HSE06-D3//r2SCAN+rVV10 predicts that MoO₂Cl₂ on the bare (101̄0) surface of wurtzite ZnO (molecular adsorption, coverage 0.75 nm⁻²) (remark: not checked against measurements; partly dissociated, with a bond stretched by over 18%; at best metastable, as a reacted form is lower in r2SCAN+rVV10) has an adsorption energy, negative when adsorption is favourable of -2.92 eV. r2SCAN+rVV10 predicts that Mn₂(CO)₁₀ on clean Cu(111) (molecular adsorption, coverage 0.67 nm⁻²) (remark: this method missed its lab check; at best metastable, as a reacted form is lower in r2SCAN+rVV10) has an adsorption energy, negative when adsorption is favourable of -0.59 eV. r2SCAN+rVV10 gives HfCp2Me2 adsorbed on β-Si3N4(0001) with 6.0 NH2 and 6.0 NH per nm² (molecular adsorption, coverage 0.67 nm⁻²) (remark: not checked against measurements) an adsorption energy, negative when adsorption is favourable of -0.69 eV. optB88-vdW//rev-vdW-DF2 predicts that CH₃I adsorbed on the Ir(111) surface (remark: the same calculation in rev-vdW-DF2 missed its lab check) has a surface binding energy of the adsorbate, E_b (negative if bound) of -1.06 eV and a ΔE_f (vs. CH₄(g), HI(g), H₂(g)) of -0.43 eV. vdW-DF2 predicts that SiMe3(OEt) adsorbed on Ru(0001), with a quarter layer of O in hcp hollows (2×2) (molecular adsorption, coverage 0.99 nm⁻²) (remark: not checked against measurements) has an adsorption energy, negative when adsorption is favourable of -0.67 eV. RPA+rSE@PBEsol//r2SCAN+rVV10 predicts that HfCl₄ on Si(100)-(2×1) with each dimer atom capped by a single Cl (molecular adsorption, coverage 0.85 nm⁻²) (remark: not checked against measurements) has an adsorption energy, negative when adsorption is favourable of -0.34 eV. rev-vdW-DF2//r2SCAN+rVV10 gives SiH3(NMe2) adsorbed on α-cristobalite SiO2(101) with 4.9 F per nm² (molecular adsorption, coverage 0.61 nm⁻²) (remark: not checked against measurements) an adsorption energy, negative when adsorption is favourable of -0.33 eV. rev-vdW-DF2//r2SCAN+rVV10 predicts that MoCl₅ adsorbate on a clean MgO(100) substrate (molecular adsorption, coverage 0.71 nm⁻²) (remark: not checked against measurements; a bond of the surface opens) has an adsorption energy, negative when adsorption is favourable of -2.44 eV. optB88-vdW//rev-vdW-DF2 gives Al/Rh-terminated RhAl(110) with adsorbed Al(CH₃)₃ (remark: the same calculation in rev-vdW-DF2 missed its lab check) a surface binding energy of the adsorbate, E_b (negative if bound) of -1.43 eV and a formation energy with Al(s), CH₄(g) and H₂(g) as reference states of 0.40 eV. r2SCAN+rVV10 gives NiCp2 adsorbed on bare TiN(100) (molecular adsorption, coverage 0.86 nm⁻²) (remark: this method missed its lab check; at best metastable, as a reacted form is lower in r2SCAN+rVV10) an adsorption energy, negative when adsorption is favourable of -0.91 eV. rev-vdW-DF2 gives the CH₃NH₂–TiSi₂(131) adsorption system (Strukturbericht C54 substrate, Si/Ti termination, Miller indices in the a < b < c setting) (remark: this method missed its lab check) a surface binding energy of the adsorbate, E_b (negative if bound) of -1.63 eV and a ΔE_f (vs. CH₄(g), NH₃(g), H₂(g)) of -0.59 eV. r2SCAN+rVV10 predicts that CH₄ adsorbed on a bare CoSi₂(111) slab with a Si-Co-Si surface trilayer (molecular adsorption, coverage 0.91 nm⁻²) (remark: not checked against measurements) has an adsorption energy, negative when adsorption is favourable of -0.12 eV. r2SCAN+rVV10 predicts that atomic O adsorbed on 4H-SiC(000-1), with one H on each top C atom (adsorbate density 1.02 nm^-2) (remark: not checked against measurements; at best metastable, as a reacted form is lower in r2SCAN+rVV10; a bond of the surface opens) has an adsorption energy, negative when adsorption is favourable of -3.45 eV and a ΔE_ads relative to ½ O₂(g) of -0.62 eV. RPBE-D3//r2SCAN+rVV10 predicts that HfCl₄ on hydroxylated bixbyite Y₂O₃(111) with 3.1 bridging OH per nm² (molecular adsorption, coverage 0.52 nm⁻²) (remark: not checked against measurements; at best metastable, as a reacted form is lower in r2SCAN+rVV10; a bond of the surface opens) has an adsorption energy, negative when adsorption is favourable of -2.79 eV. r2SCAN+rVV10 predicts that Ru(EtCp)2 adsorbed on bare rutile SnO2(110) (molecular adsorption, coverage 0.78 nm⁻²) (remark: not checked against measurements; depends on the slab's thickness) has an adsorption energy, negative when adsorption is favourable of -1.75 eV. RPBE predicts that NO on clean Mo(110) (molecular adsorption, coverage 0.89 nm⁻²) (remark: the same calculation in r2SCAN+rVV10 missed its lab check) has an adsorption energy, negative when adsorption is favourable of -3.01 eV. optB88-vdW//rev-vdW-DF2 gives cyclo[CH2CH2CH2CH2CH2] adsorbed on Ni(111) (remark: the same calculation in rev-vdW-DF2 missed its lab check) a surface binding energy of the adsorbate, E_b (negative if bound) of -0.63 eV and a formation energy ΔE_f with respect to gaseous CH₄ and H₂ of 2.85 eV. ωB97M-V//r2SCAN+rVV10 gives SiMe3Cl adsorbed on hydroxylated anatase TiO2(001), with 4.7 terminal OH per nm² (molecular adsorption, coverage 0.78 nm⁻²) (remark: not checked against measurements; the real surface's reconstruction is left out) an adsorption energy, negative when adsorption is favourable of -0.63 eV. ωB97M-V//r2SCAN+rVV10 gives SiMe3(NMe2) adsorbed on bare monoclinic HfO2(-111) (coverage 0.76 per nm², intact) (remark: not checked against measurements) an adsorption energy, negative when adsorption is favourable of -1.52 eV. rev-vdW-DF2 predicts that Al(N(CH₃)₂)2F* on CoAl(110) with mixed Al/Co termination (remark: this method missed its lab check) has a surface binding energy of the adsorbate, E_b (negative if bound) of -2.59 eV and a ΔE_f (vs. Al(s), CH₄(g), NH₃(g), HF(g), H₂(g)) of -0.62 eV. HSE06-D3//r2SCAN+rVV10 predicts that PH₃ adsorbed on OH-terminated amorphous InGaZnO₄ (6.9 OH nm⁻²) (molecular adsorption, coverage 0.86 nm⁻²) (remark: not checked against measurements; one small patch, and a learned potential made the glass; the surface is metastable, as it has a lower form) has an adsorption energy, negative when adsorption is favourable of -0.52 eV. HSE06-D3//r2SCAN+rVV10 predicts that acetylacetone (enol) adsorbed on a free monolayer of h-BN (molecular adsorption, coverage 0.74 nm⁻²) (remark: not checked against measurements) has an adsorption energy, negative when adsorption is favourable of -0.53 eV. ωB97M-V//r2SCAN+rVV10 gives ZrCp(NMe2)3 adsorbed on bare InP(110) (coverage 0.68 per nm², intact) (remark: the same calculation in r2SCAN+rVV10 missed its lab check) an adsorption energy, negative when adsorption is favourable of -1.70 eV. rev-vdW-DF2//r2SCAN+rVV10 gives Mo(NtBu)2(NMe2)2 adsorbed on amorphous Al2O3 with 7.2 OH per nm² (molecular adsorption, coverage 0.45 nm⁻²) (remark: not checked against measurements; one small patch, and a learned potential made the glass; the surface is metastable, as it has a lower form; at best metastable, as a reacted form is lower in r2SCAN+rVV10; a bond of the surface opens) an adsorption energy, negative when adsorption is favourable of -1.48 eV. r2SCAN+rVV10//rev-vdW-DF2 predicts that CpH adsorbed on Si-terminated TiSi(210) (axes b < c < a) (remark: the same calculation in rev-vdW-DF2 missed its lab check) has a surface binding energy of the adsorbate, E_b (negative if bound) of -0.99 eV and a formation energy ΔE_f with respect to gaseous CH₄ and H₂ of 5.77 eV. r2SCAN+rVV10//rev-vdW-DF2 predicts that Al(CH₃CH(CH₂)CH₃)Cl₂ adsorbed at the Al/Sc-terminated (111) face of Al₃Sc (remark: the same calculation in rev-vdW-DF2 missed its lab check) has a surface binding energy of the adsorbate, E_b (negative if bound) of -1.98 eV and a formation energy relative to Al(s), CH₄(g), HCl(g) and H₂(g) of -1.34 eV. RPA@PBEsol//r2SCAN+rVV10 gives RuO4 adsorbed on bare monoclinic ZrO2(-111) (coverage 0.75 per nm², intact) (remark: not checked against measurements) an adsorption energy, negative when adsorption is favourable of -1.02 eV. vdW-DF2 gives SiH₂Cl₂ on O-precovered W(110) (half monolayer, threefold hollows, 2×1 periodicity) (molecular adsorption, coverage 0.88 nm⁻²) (remark: not checked against measurements; at best metastable, as a reacted form is lower in r2SCAN+rVV10) an adsorption energy, negative when adsorption is favourable of -0.41 eV.